Simulation summary

At the PBEsol level, Ga1 Mg4 Sn1 in #123 (remark: without LO-TO splitting) shows an ω_max(Γ) of 245 cm^-1.
According to r2SCAN-L, Al3 Cd3 O2 S1 Sb3 in #8 has an electronic DOS in a window of about ±0.4 eV centered on the Fermi energy of 0.123 states/eV per atom.
At the LDA (VWN) level, cubic double perovskite strontium aluminum niobate shows a computed band-gap energy of 3.00 eV.
At the SCAN level, MgAl3 in Pm-3m (on the lattice of MgGa3) shows an electronic DOS in a window of about ±0.2 eV centered on the Fermi energy of 0.323 states/eV per atom.
At the r2SCAN level, Co1 Nb10 Rh1 in #12 (-1.5% (100) biaxial strain) shows a volume per atom of 16.7 Å3/atom.
At the HSE06 level, N2 Ni3 Si4 Sr2 Zn1 in #21 shows an E_f of -0.65 eV per atom.
According to LDA, Mo4 Ta1 W3 in #47 (remark: doubtful) has an electronic DOS in a window of about ±0.2 eV centered on the Fermi energy of 0.510 states/eV per atom.
According to HSE06, Fe2CoGe in F-43m (remark: doubtful: the run may have ended in a false, metastable or unconverged electronic or spin state; without LO-TO splitting) has an ω_max(Γ) of 261 cm^-1.
At the SevenNet-l3i5 (machine-learned potential) level, SrRuIrO6 in P312 shows a lowest optical phonon frequency at Γ (imaginary shown as negative) of 102.5 cm^-1.
At the PET-OMat-S (machine-learned potential) level, La1 Ni1 Ti2 in #123 shows an elastic constant C44 of 30.48 GPa, a ν (Hill average) of 0.288, a polycrystalline longitudinal elastic wave velocity vl of 4.270 km s⁻¹, a transverse elastic wave velocity in the polycrystal of 2.331 km s⁻¹ and a Debye temperature ΘD from the average sound velocity of 289.9 K.
At the PBEsol on HSE06 bands + spin-orbit coupling level, Mg1 Se2 Sr1 in #166 (+1.5% (0001) biaxial strain) shows an isotropically averaged electron mobility μe at room temperature of 201.7 cm² V⁻¹ s⁻¹, an average electron mobility μe parallel to the strain plane at room temperature of 203.4 cm² V⁻¹ s⁻¹, an electron mobility μe normal to the strain plane at room temperature of 198.4 cm² V⁻¹ s⁻¹, a 300 K hole mobility μp, avg. over crystal directions of 42.07 cm² V⁻¹ s⁻¹, a hole mobility at room temperature averaged over directions in the strained plane of 28.66 cm² V⁻¹ s⁻¹ and a hole mobility perpendicular to the strained plane at room temperature of 68.90 cm² V⁻¹ s⁻¹.
According to N12, Al1 P1 Se3 in #12 (remark: doubtful: it includes the strain energy of another functional's geometry) has an E_f of -0.30 eV per atom.